## amorphous Ta2O5 surface with an OH density of 4.7 nm⁻², reaction [C2H3O2]* + MoO2Cl2 → Cl* + [C2H3O2]MoO2Cl* at a full inhibitor layer of acetic acid (bound by AcOH + OH* → C2H3O2* + H2O; 3.9 per nm²), 1.27 nm² cell, gas at 10 Pa
transition-state theory on optB88-vdW//r2SCAN+rVV10 results
remark: not checked against measurements; a lower path may exist; from a constrained structure, not a true saddle; one patch of a glass that a learned potential made; the reference layer relaxed to a lower form; the slab has a lower form; the top may be a constrained point on the way into the layer; with estimated vibrations
Arrhenius activation energy of the reaction from the adsorbed state (400 °C): 0.72 eV
log10 of the rate constant of the reaction from the adsorbed state in s⁻¹ (400 °C): 8.2
log10 of the forward rate per site in s⁻¹, ignoring the reverse reaction (400 °C): 3.0

## first intermediate in the aqueous cleavage of the Ge-O bond of GeCl3-OGeH3 (a cluster model of GeO2) by H2O2 (keeping its O-O bond), 3 further explicit waters, etchant at 1 mol/L, associative path; at this point: adduct
ωB97M-V/SMD//B3LYP-D4 results
Ge-O Wiberg bond order (bond to the leaving group): 0.75
intrinsic atomic orbital charge on the central Ge: 1.27 e
intrinsic atomic orbital charge on the leaving O: -0.89 e

## gas-phase reaction CdMe2 + NH3 → CdMe(NH2) + CH4
transition-state theory on PBE0-D3(BJ) results
remark: not checked against measurements; a structure keeps a stray imaginary mode; the barrier from the reactants' complex may be much higher
log10 of the rate per molecule in s⁻¹ under 100 Pa of the co-reactant (200 °C): -8.7
log10 of the rate per molecule in s⁻¹ under 100 Pa of the co-reactant (300 °C): -6.5
log10 of the rate per molecule in s⁻¹ under 100 Pa of the co-reactant (400 °C): -4.9

## supported Ni_6 cluster on bare MgO(100), lowest flat-lying form
r2SCAN+rVV10 results
remark: the flat form isn't level
shortest Ni-Ni distance within the cluster: 2.22 Å
shortest distance to a surface O atom: 1.94 Å
net Bader charge on the cluster: -0.46 e
net Hirshfeld spin moment on the cluster: 6.1 μB
adhesion energy against the free cluster frozen in this shape (positive if bound): 4.77 eV

## β-Si3N4(0001) with 6.0 NH2 and 6.0 NH per nm², surface N atom (bonded to 2 H and Si, and to Hf of the adsorbate; donating an H bond to N; 0.1 Å above the adsorbate-free surface's top heavy atom; one of 3 alike) beside the adsorbed product of the step N-H* + Hf(OMe)4 → N-Hf(OMe)3* + MeOH, coverage 0.67 per nm²
r2SCAN on r2SCAN+rVV10 geometries results
remark: the product may have lower forms
Bader charge of N (ground state): -1.65 e
Bader charge of N (with the core hole, counting its charge): -1.44 e
range of the initial-state N 1s shifts over the like atoms (highest less lowest): 0.24 eV

## gaseous Mo(MeCp)(CO)2⁻, singlet, anion of: dicarbonyl(methylcyclopentadienyl)molybdenum
PBE0-D3(BJ)//ωB97X-D3(BJ) results
electronic energy of the triplet relative to the singlet: 0.17 eV

## hydroxylated m-ZrO2(-111) slab carrying 4.5 bridging OH per nm², reaction O-H* + MoCl5 → O-MoCl4* + HCl at a full inhibitor layer of aniline (bound by aniline + OH* → C6H6N* + H2O; 2.3 per nm²), 1.33 nm² cell
optB88-vdW//r2SCAN+rVV10 results
remark: not checked against measurements
reaction energy (from the separated reactants to the adsorbed products): -0.94 eV

## W (No. 229), isolated 1.75 nm thick (100) slab, 11 atomic layers, 300 K, current along [011]
DFT (r2SCAN) results
remark: not checked against measurements
ballistic conductance per width (Fermi level shifted by -0.2 eV): 16.8 G₀/nm
ballistic conductance per width (Fermi level shifted by -0.1 eV): 15.1 G₀/nm
ballistic conductance per width (Fermi level shifted by +0.1 eV): 15.4 G₀/nm
ballistic conductance per width (Fermi level shifted by +0.2 eV): 15.3 G₀/nm

## P42/nmc-phase HfO2 whose cation sites are 6.25% Cd and whose O sites are 3.12% vacant, the vacancies compensating the dopant, stress-free, one quasi-random Hf30Cd2O62 cell
hybrid DFT (HSE06) results
remark: not checked against measurements; the tetragonal cell is distorted, and is tetragonal only on average
shortest edge of the pseudocubic cell: 5.099 Å
middle edge of the pseudocubic cell: 5.100 Å
longest edge of the pseudocubic cell: 5.147 Å

## In in place of Al at the 180° domain wall on (11-20) in wurtzite AlN, the armchair inversion boundary, charge 0, one defect per 107 Å² of wall, wall moving held flat
HSE06 on r2SCAN+rVV10 geometries results
remark: not checked against measurements
barrier for the wall to step through the defect (easier direction): 1.988 eV
barrier for the wall to step through the defect (harder direction): 1.988 eV
highest overall climb for the wall to pass the defect (easier direction): 2.227 eV
highest overall climb for the wall to pass the defect (harder direction): 2.227 eV
barrier for the same area of wall without the defect: 2.017 eV

## NiAl (Pm-3m), (3 -1 1) surface, unreconstructed, vicinal to Al-ended (100), second lowest-energy edge termination in PBEsol at midway chemical potentials, whose least coordinated atom is Al with 6 neighbours, stoichiometric
LDA on rescaled PBEsol geometries results
remark: not checked against measurements
work function: 4.07 eV

## w-Al0.75Sc0.25N with 6.25% O on the anion sublattice and 2.08% compensating vacancies on the cation sublattice, (0001) film at -3% biaxial strain, one quasi-random Al35Sc12N45O3 cell
DFT-PBEsol results
remark: the same calculation in r2SCAN+rVV10 missed its lab check
electromechanical coupling kt²: 6.1 %

## amorphous mixed oxide of indium, gallium and zinc in the atomic proportions 1:3:2, O atom (bonded to 1 In and 2 Ga; 3.33 Å from the defect) at interstitial H (charge -1; as H on metal; nearest metals In at 1.8 Å, Ga at 2.7 Å, Ga at 2.7 Å, Zn at 2.8 Å and Zn at 2.9 Å)
DFT (r2SCAN) results
remark: such values missed their lab check; a learned potential made the glass; usually not the lowest form at this charge
quadrupole coupling C_Q of ¹⁷O: 4.72 MHz
field-gradient asymmetry η: 0.80

## bare TiN(100), reaction [C4H10O3P]* + Mo(cht)(CO)3 → [C4H10O3P]Mo(cht)(CO)2* + CO (Mo(cht)(CO)3 = tricarbonyl(cycloheptatriene)molybdenum) at a full inhibitor layer of butylphosphonic acid (bound by BuPO3H2 → PC4H10O3* + ½ H2; 5.6 per nm²), 1.78 nm² cell
rev-vdW-DF2//r2SCAN+rVV10 results
remark: not checked against measurements; a structure isn't fully relaxed; from a constrained structure, not a true saddle
transition-state energy (relative to the separated reactants): 9.36 eV
activation barrier (from the adsorbed state): 9.74 eV

## m-HfO2(-111) fluorinated to 18.3 F per nm², reaction Hf* + 4 F* + 3 CH3COOH(g) → Hf vacancy + HfF(CH3COO)3(g) + 3 HF(g) at a top Hf atom (originally bonded to already come out onto the surface, 6.3 Å from its site, and has 6 F), in a rebuilt form of the surface, 1.31 nm² cell
ωB97M-V//r2SCAN+rVV10 results
remark: r2SCAN+rVV10 missed its lab check on which materials etch; the surface has many rebuilt forms, and lower ones may exist; the surface is metastable, as it has a lower form
overall reaction energy per atom removed: 2.96 eV

## gaseous HfCpH2, name: (cyclopentadienyl)dihydridohafnium
ωB97M-V//ωB97X-D3(BJ) results
remark: not checked against measurements
vertical ionization energy: 6.61 eV
adiabatic ionization energy: 6.32 eV
vertical electron affinity: 0.23 eV

## clean amorphous Al2O3 surface, surface O atom (bonded to 2 Al, and to Hf of the adsorbate; 0.2 Å above the adsorbate-free surface's top heavy atom; one of 2 alike) beside reacted HfCl4 (split into Cl3Hf (on Al and O) and Cl (on Al)), coverage 0.90 per nm²
HSE06 ΔSCF on r2SCAN+rVV10 geometries results
remark: its lab check passed, but had no case like this; one small patch, and a learned potential made the glass; other products may be lower
core-level O 1s binding energy (from the vacuum level of the adsorbate-free surface, calibrated to one measured line): 537.31 eV
core-level O 1s binding-energy shift (relative to the substrate's own line): 0.49 eV

## clean wurtzite ZnO(10-10) surface, ligand transfer O* + SO2Cl2 → O-SO2Cl* + Cl*, which hands Cl to a top Zn atom (originally bonded to 3 O), 1.34 nm² cell
transition-state theory on RPBE//r2SCAN+rVV10 results
remark: not checked against measurements
log10 of the rate of crossing the barrier in s⁻¹ (from the gas at 1 Torr, per free site, 150 °C): -9.1
log10 of the rate of crossing the barrier in s⁻¹ (from the gas at 1 Torr, per free site, 250 °C): -7.2
log10 of the rate of crossing the barrier in s⁻¹ (from the gas at 1 Torr, per free site, 350 °C): -5.9

## Si–O bond cleavage in Si(OH)2F-OSi(OH)3 (a cluster model of SiO2) by H2PO4⁻ in aqueous solution, 3 further explicit waters, etchant at 1 mol/L, associative path
r2SCAN-D4/SMD//B3LYP-D4 results
remark: this method missed its lab check
Gibbs energy of the reactant complex relative to the separated reactants (25 °C): -30.7 kJ/mol
Gibbs energy of the first transition state relative to the separated reactants (Si-O forms, 25 °C): 5.1 kJ/mol
Gibbs energy of the intermediate relative to the separated reactants (adduct, 25 °C): -4.0 kJ/mol
Gibbs energy of the second transition state relative to the separated reactants (Si-O breaks and H transfer, 25 °C): 23.5 kJ/mol
Gibbs energy of the product complex relative to the separated reactants (25 °C): -7.8 kJ/mol

## Ca-Ti co-doped h-BN-like GaN (12.5% Ca, 12.5% Ti of cation sites), constrained to be planar, stress-free, one quasi-random Ga36Ca6Ti6N48 cell
r2SCAN+rVV10 results
mean Bader charge of Ga: 1.67 e
mean Bader charge of Ti: 2.06 e
mean Bader charge of Ca: 1.43 e
mean Bader charge of N: -1.69 e

## an isolated pair of neutral Si and S atoms, lowest electronic state found, classical scattering by the repulsive part of the potential, by centre-of-mass energy
scalar-relativistic CCSD(T) results
remark: not checked against measurements; less sure, as one determinant describes the pair poorly
momentum-transfer cross section (at 3000 eV): 0.297 Å²

## substitutional fluorine impurity (F_O) in amorphous In-Ga-Zn-O of composition In:Ga:Zn = 1:3:6, at an O site originally bonded to Ga at 1.93 Å, Zn at 1.96 Å, Zn at 1.99 Å, Zn at 2.05 Å
hybrid DFT (HSE06) results
remark: a learned potential made the glass; not checked against measurements; one site in one model
transition level below conduction band (+1/-1): -0.83 eV

## D023 Al3Zr (No. 139), D023 structure
RPBE results
remark: not checked against measurements
squared Drude plasma energy (along a): 21.6 eV²
squared Drude plasma energy (along c): 11.2 eV²

## silicon (100) surface in the 2×1 reconstruction with one chlorine atom at each end of every dimer, etch step (*Ge)(*Si)(*SiCl)SiCl + HCl(g) → (*Si)(*SiCl)SiCl2 + *GeH (HCl breaking the Si-Ge back bond; Ge in place of one of the site's Si neighbours), 1.18 nm² cell
r2SCAN+rVV10 results
remark: its k-points omit Γ, so the gap may be too wide
highest occupied level of the slab (before the step, relative to vacuum): -6.18 eV
lowest unoccupied level of the slab (before the step, relative to vacuum): -4.68 eV

## aqueous-phase reaction of H2O with SiH(SiH3)F-SiH3 (Si cluster model) that breaks the Si-Si bond, 3 further explicit waters, in pure water, associative path
ωB97M-V/C-PCM//B3LYP-D4 results
remark: this method missed its lab check; in ωB97M-V/SMD it lies below a neighboring minimum, so is no barrier from that side
Gibbs energy of the first transition state relative to the separated reactants (Si-O forms and 2 H transfers, 25 °C): 73.1 kJ/mol

## bare ruthenium(0001), reaction Hf(NEtMe)4 → C12H31HfN4* + H* (by C-H scission; Hf(NEtMe)4 = tetrakis(ethylmethylamido)hafnium), 1.01 nm² cell, gas at 10 Pa
transition-state theory on r2SCAN+rVV10 results
remark: this method missed its lab check on sticking probabilities; crowded by its periodic images
Arrhenius activation energy of the reaction from the adsorbed state (250 °C): 0.29 eV
log10 of the prefactor of the reaction from the adsorbed state in s⁻¹ (250 °C): 13.1
log10 of the rate constant of the reaction from the adsorbed state in s⁻¹ (250 °C): 10.3
log10 of the reverse rate constant in s⁻¹ (250 °C): 3.8
log10 of the reaction probability per collision (250 °C): 0.0

## amorphous ZrO2 on amorphous Al2O3, Al atom (bonded to 4 O at 1.81 to 1.97 Å; 1.6 Å from the defect's centre; 2.0 Å into the amorphous Al2O3 from the interface) at an O vacancy (charge 0; 0.3 Å into the amorphous Al2O3 from the interface) in a stack
PBEsol ΔSCF on HSE06 geometries results
remark: atoms' shifts narrowly missed their lab check; one small model of the interface; the frozen core made Al's shifts 12% off in test molecules
core-level Al 2p binding-energy shift (relative to the mean line inside the amorphous Al2O3 without the defect): -0.53 eV
initial-state part of the Al 2p shift (relative to the mean line inside the amorphous Al2O3 without the defect): 0.34 eV
final-state (screening) part of the Al 2p shift (relative to the mean line inside the amorphous Al2O3 without the defect): -0.87 eV

## aqueous Si–O hydrolysis (cluster: SiF3-OSi(OH)3, model for: SiO2, reagent: H2O, assisting species: HF), 3 further explicit waters, etchant at 1 mol/L, associative path
PBE0-D3(BJ)/SMD//B3LYP-D4 results
remark: this method missed its lab check
Gibbs energy barrier at 25 °C (largest rise from the reactants or any minimum reached first, even off the path): 53.4 kJ/mol
log10 of the Eyring rate per bond in s⁻¹ (25 °C, 1 mol/L of etchant): 3.4

## amorphous HfAl2O5, reaction Al-O + NH3 → Al-NH2 + H-O of one molecule with one Al-O bond, at one 1.85 Å bond picked as typical, with the attacked Al bonded to 5 O, and the leaving O to 3 Al at angles of 100° and 131° to the bond
r2SCAN+rVV10 results
remark: not checked against measurements; a learned potential made the glass; other bonds change too; the search is unsure in glasses with a metal
energy of the molecule beside the bond before it reacts (relative to the free gas and the empty glass): 0.73 eV

## gaseous InMe(OEt), name: ethoxo(methyl)indium
CCSD(T)//ωB97X-D3(BJ) results
remark: not checked against measurements
vertical ionization energy: 7.36 eV
adiabatic ionization energy: 6.42 eV
vertical electron affinity: 1.41 eV
adiabatic electron affinity: 1.83 eV
anion vertical detachment energy: 2.14 eV

## the gas-phase reaction Mo(NtBu)2(OiPr)2 → Mo(NtBu)2H(OiPr) + Me2CO
r2SCAN-D4//PBE0-D3(BJ) results
remark: not checked against measurements; the saddle lies below the separated products
activation enthalpy at 298 K (one step): 144.7 kJ/mol

## amorphous form of InGaZnO4, In atom (bonded to 6 O; 3.79 Å from the defect) at an O vacancy holding one H (charge +1; as H on metal; the missing O was bonded to 3 In and 1 Ga; nearest metals Ga at 1.9 Å, In at 2.2 Å, In at 2.4 Å, In at 2.6 Å and Ga at 3.6 Å)
DFT (r2SCAN) results
remark: such values missed their lab check, which had only other elements; a learned potential made the glass
quadrupole coupling C_Q of ¹¹⁵In: 166 MHz
field-gradient asymmetry η: 0.71